Simulation summary

| crystal | symmetry | functional | result |
|---|---|---|---|
| ThSiS | I4/mmm | r²SCAN | free-carrier plasma frequency 3.31 eV; Fermi velocity vF (rms) 7.33 ×10⁵ m/s; resistivity–mean free path product (ρλ) 36.3 ×10⁻¹⁶ Ω m²; smallest intraband plasma frequency 1.02 eV; maximum plasma frequency 3.99 eV; best-axis ρλ 25.4 ×10⁻¹⁶ Ω m² |
| TaFe4Cu | F-43m, no. 216 | r²SCAN | free-carrier plasma frequency 3.55 eV; Fermi velocity vF (rms) 2.24 ×10⁵ m/s; resistivity–mean free path product (ρλ) 10.9 ×10⁻¹⁶ Ω m²; spin polarization of the current 34 % |
| Nb4Mo3Cr | P4/mmm, no. 123 | r²SCAN | free-carrier plasma frequency 6.37 eV; Fermi velocity vF (rms) 5.91 ×10⁵ m/s; resistivity–mean free path product (ρλ) 8.07 ×10⁻¹⁶ Ω m²; smallest intraband plasma frequency 5.13 eV; maximum plasma frequency 6.91 eV; best-axis ρλ 6.85 ×10⁻¹⁶ Ω m² |
| Sc6PS4 | Cmcm, no. 63 | r²SCAN | free-carrier plasma frequency 2.26 eV; Fermi velocity vF (rms) 2.70 ×10⁵ m/s; resistivity–mean free path product (ρλ) 27.6 ×10⁻¹⁶ Ω m²; smallest intraband plasma frequency 2.10 eV; maximum plasma frequency 2.37 eV; best-axis ρλ 25.0 ×10⁻¹⁶ Ω m² |